Computed values

| Crystal | Case | Theory | Remark | Change in the electrostatic potential jump, upper minus lower vacuum [mV] | Switchable vertical polarization in 2D (half the absolute difference in areal dipole density between the two states) [pC/m] |
|---|---|---|---|---|---|
| bilayer of SnSSe (S-Sn-Se from the bottom) on GaSe sliding from AbbA BcA to AbbA CaB stacking | site order bottom to top, uppercase = anion, coherently strained layers | HSE06-D3(BJ) on r²SCAN+rVV10 geometries | not checked against measurements | 52.2 | 0.231 |